Simulation summary

At the CCSD(T)//ωB97X-D3(BJ) level, the gas-phase DEA reaction PtOBr2 + e⁻ → PtBr2⁻ + O (remark: not checked against measurements; a ground state's spin is unsure) shows an Eth (thermochemical, 0 K) of -1.10 eV.